{"formula": "PuNp2O6", "sg": "Immm", "xc": "r²SCAN+U", "largest sphere-integrated spin magnetic moment [μ_B]": 3.66}
{"formula": "Cu3SbSe4", "sg": "P-43m", "xc": "r2SCAN", "real part of the dielectric function at 633 nm": 6.1, "Im(ε) at 633 nm": 6.8}
{"formula": "Sn2GeF6", "sg": "P-1", "xc": "r²SCAN shifted to the HSE06 gap", "index of refraction at 51° to the a-axis for a wavelength of 589 nm": 1.82, "n (λ = 589 nm, E at 13° to b)": 1.83, "refractive index at 37° from [001] at a wavelength of 589 nm": 1.85}
{"formula": "Zn8Ir4La", "sg": "I4/mmm", "xc": "r2SCAN", "Zn 3d electron count per atom (filled states)": 10, "centre of gravity of the occupied Zn 3d states with respect to the Fermi energy [eV]": -7.48}